{"compound": "Ac2AgOsO8", "space_group": "P-1", "method": "r2SCAN", "main component Vzz of the EFG tensor at Ag [×10²¹ V/m²]": -8.57, "asymmetry parameter of the electric field gradient at Ag": 0.47, "asymmetry parameter of the electric field gradient at Ac": 0.24, "main component Vzz of the EFG tensor at Os [×10²¹ V/m²]": 24.8, "asymmetry parameter of the electric field gradient at Os": 0.40}
{"compound": "monoclinic Fe2Ni6Au", "space_group": "#12", "method": "r2SCAN", "main component Vzz of the EFG tensor at Au [×10²¹ V/m²]": 5.97, "asymmetry parameter of the electric field gradient at Au": 0.86, "size of the Au NMR quadrupolar coupling CQ [MHz]": 78.9, "Au NQR frequency ν_NQR (highest line) [MHz]": 44.0}
{"compound": "triclinic C22H20F12HgN4P2", "space_group": "#2", "method": "r2SCAN+rVV10", "main component Vzz of the EFG tensor at Hg [×10²¹ V/m²]": -102, "asymmetry parameter of the electric field gradient at Hg": 0.20, "size of the Hg NMR quadrupolar coupling CQ [MHz]": 952, "Hg NQR frequency ν_NQR (highest line) [MHz]": 479}
{"compound": "Sr6ZnIr2O12", "space_group": "C2/m", "method": "r2SCAN", "main component Vzz of the EFG tensor at Ir [×10²¹ V/m²]": 19.5, "asymmetry parameter of the electric field gradient at Ir": 0.41}
{"compound": "tetragonal Ba2Ag4AuGa3", "space_group": "#115", "method": "r2SCAN", "main component Vzz of the EFG tensor at Au [×10²¹ V/m²]": 16.0, "asymmetry parameter of the electric field gradient at Au": 0.00}
{"compound": "tetragonal TaRhIrAl", "space_group": "#119", "method": "r2SCAN", "main component Vzz of the EFG tensor at Ir [×10²¹ V/m²]": -8.39, "asymmetry parameter of the electric field gradient at Ir": 0.00, "size of the Ir NMR quadrupolar coupling CQ [MHz]": 166, "Ir NQR frequency ν_NQR (highest line) [MHz]": 82.8}
{"compound": "tetragonal PuAuAs2", "space_group": "#129", "method": "r2SCAN", "main component Vzz of the EFG tensor at Au [×10²¹ V/m²]": 1.89, "asymmetry parameter of the electric field gradient at Au": 0.00, "size of the Au NMR quadrupolar coupling CQ [MHz]": 25.0, "Au NQR frequency ν_NQR (highest line) [MHz]": 12.5}
{"compound": "monoclinic La2PtAu", "space_group": "#11", "method": "r2SCAN", "main component Vzz of the EFG tensor at Pt [×10²¹ V/m²]": 17.1, "asymmetry parameter of the electric field gradient at Pt": 0.91, "main component Vzz of the EFG tensor at Au [×10²¹ V/m²]": 21.0, "asymmetry parameter of the electric field gradient at Au": 0.44, "size of the Au NMR quadrupolar coupling CQ [MHz]": 278, "Au NQR frequency ν_NQR (highest line) [MHz]": 144}
{"compound": "orthorhombic YIrAl", "space_group": "#57", "method": "r2SCAN", "main component Vzz of the EFG tensor at Ir [×10²¹ V/m²]": 19.5, "asymmetry parameter of the electric field gradient at Ir": 0.54, "size of the Ir NMR quadrupolar coupling CQ [MHz]": 385, "Ir NQR frequency ν_NQR (highest line) [MHz]": 201}
{"compound": "MnPt2Au", "space_group": "P4/mmm", "method": "r2SCAN", "main component Vzz of the EFG tensor at Au [×10²¹ V/m²]": -9.33, "asymmetry parameter of the electric field gradient at Au": 0.00, "size of the Au NMR quadrupolar coupling CQ [MHz]": 123, "Au NQR frequency ν_NQR (highest line) [MHz]": 61.7}
{"compound": "TaPdAu", "space_group": "Imm2", "method": "r2SCAN", "main component Vzz of the EFG tensor at Au [×10²¹ V/m²]": 5.86, "asymmetry parameter of the electric field gradient at Au": 0.26, "size of the Au NMR quadrupolar coupling CQ [MHz]": 77.5, "Au NQR frequency ν_NQR (highest line) [MHz]": 39.2}
{"compound": "CaAu4Zn2", "space_group": "I4/mmm", "method": "r2SCAN", "main component Vzz of the EFG tensor at Au [×10²¹ V/m²]": 16.0, "asymmetry parameter of the electric field gradient at Au": 0.19}
{"compound": "hexagonal Ta4AuGaC2", "space_group": "#187", "method": "r2SCAN", "main component Vzz of the EFG tensor at Au [×10²¹ V/m²]": -39.0, "asymmetry parameter of the electric field gradient at Au": 0.00, "size of the Au NMR quadrupolar coupling CQ [MHz]": 516, "Au NQR frequency ν_NQR (highest line) [MHz]": 258}
{"compound": "hexagonal Zr10Ir3Pt3", "space_group": "#189", "method": "r2SCAN", "main component Vzz of the EFG tensor at Ir [×10²¹ V/m²]": 2.07, "asymmetry parameter of the electric field gradient at Ir": 0.19, "size of the Ir NMR quadrupolar coupling CQ [MHz]": 40.9, "Ir NQR frequency ν_NQR (highest line) [MHz]": 20.6, "main component Vzz of the EFG tensor at Pt [×10²¹ V/m²]": 4.37, "asymmetry parameter of the electric field gradient at Pt": 0.02}
{"compound": "trigonal HgGaPaCl6", "space_group": "#163", "method": "r2SCAN+rVV10", "main component Vzz of the EFG tensor at Hg [×10²¹ V/m²]": 1.14, "asymmetry parameter of the electric field gradient at Hg": 0.00, "size of the Hg NMR quadrupolar coupling CQ [MHz]": 10.7, "Hg NQR frequency ν_NQR (highest line) [MHz]": 5.35}
{"compound": "Li4GeIrO6", "space_group": "C2", "method": "r2SCAN", "main component Vzz of the EFG tensor at Ir [×10²¹ V/m²]": -30.3, "asymmetry parameter of the electric field gradient at Ir": 0.26}
{"compound": "tetragonal Ti3TaIr2", "space_group": "#123", "method": "r2SCAN", "main component Vzz of the EFG tensor at Ir [×10²¹ V/m²]": -18.9, "asymmetry parameter of the electric field gradient at Ir": 0.00}
{"compound": "hexagonal Nb4AuInC2", "space_group": "#187", "method": "r2SCAN", "main component Vzz of the EFG tensor at C [×10²¹ V/m²]": 0.01}
{"compound": "Sc2Pt2Zn15", "space_group": "R-3m", "method": "r2SCAN", "main component Vzz of the EFG tensor at Pt [×10²¹ V/m²]": 3.62, "asymmetry parameter of the electric field gradient at Pt": 0.00}
{"compound": "tetragonal Pt4Cu3Ga", "space_group": "#139", "method": "r2SCAN", "main component Vzz of the EFG tensor at Pt [×10²¹ V/m²]": -11.1, "asymmetry parameter of the electric field gradient at Pt": 0.97}
{"compound": "rhombohedral Rh3IrB3", "space_group": "#148", "method": "r2SCAN", "main component Vzz of the EFG tensor at Ir [×10²¹ V/m²]": -0.81, "asymmetry parameter of the electric field gradient at Ir": 0.00, "size of the Ir NMR quadrupolar coupling CQ [MHz]": 16.0, "Ir NQR frequency ν_NQR (highest line) [MHz]": 7.99}
{"compound": "tetragonal Mn2RhPt", "space_group": "#139", "method": "r2SCAN", "main component Vzz of the EFG tensor at Pt [×10²¹ V/m²]": 8.83, "asymmetry parameter of the electric field gradient at Pt": 0.00}
{"compound": "SrPtGeSi", "space_group": "Cmcm", "method": "r2SCAN", "main component Vzz of the EFG tensor at Pt [×10²¹ V/m²]": 3.21, "asymmetry parameter of the electric field gradient at Pt": 0.14}
{"compound": "monoclinic Na3Cu2IrO6", "space_group": "#12", "method": "r2SCAN+U", "main component Vzz of the EFG tensor at Ir [×10²¹ V/m²]": -15.3, "asymmetry parameter of the electric field gradient at Ir": 0.58}